CaPS3, sheet
functional: PBEsol+D3
electron affinity: 4.1 eV